Simulation summary

* reconstructed fluorinated monoclinic HfO2(-111) surface bearing F, after adsorption of 4.6 HF/nm², cell area 1.31 nm²: r²SCAN+rVV10 (remark: a rebuilt layer, which a real surface needn't reach; from a provisional projection) mean ICOHP of the intact back bonds to Hf before the modification (surface O bonded to 1 H of the added atoms) -5.17 eV, mean ICOHP of the intact back bonds to Hf after the modification (surface O bonded to 1 H of the added atoms) -4.54 eV